SnCoAg2S4 (I-4) (+1% equibiaxial strain in (001)) was studied in r²SCAN, where its highest spin moment of any atom equals 2.356 μB, its E_strained − E_unstrained equals 0.692 meV atom⁻¹ and its average in-plane stress (σ_xx + σ_yy)/2 (tensile > 0) equals 0.491 GPa. Within MS0, B2Al3N3P2 (R3m) is found to have a mean atomic volume of 11.4 Å³ per atom. Within vdW-DF3-opt2, LaSrF5 (P4/mmm) is found to have a hole effective mass m_h* harmonically averaged over directions of 2.476 m_0. Within WC, InHgSbSe (R3m) is found to have a Voigt–Reuss–Hill shear modulus of 17.17 GPa, a Hill-averaged Young's modulus of 46.01 GPa, an elastic constant C11 of 74.52 GPa, an elastic constant C12 of 35.16 GPa, an elastic constant C13 of 32.21 GPa and an elastic constant C33 of 82.36 GPa. FeUSe3 (Cmcm) was studied in r²SCAN (remark: doubtful: it relaxed to a cell whose proportions differ from the given one's by over 8%), where its ΔH_f equals -1.06 eV/atom. C6H8I4Hg2N2 (P-1) was studied in r2SCAN+D3(BJ), where its bulk modulus B equals 9 GPa. Y2BiTe (Imma) was studied in r²SCAN, where its volumetric mass density equals 7.013 g cm⁻³, its mean nearest-neighbour distance equals 3.115 angstrom, its lattice parameter a equals 8.837 angstrom, its unit-cell parameter b equals 12.49 angstrom and its unit-cell parameter c equals 8.825 angstrom. Within PET-OMat-S (machine-learned potential), MgZn7S4Se4 (P3m1) is found to have a ΔH_f of -0.83 eV/atom.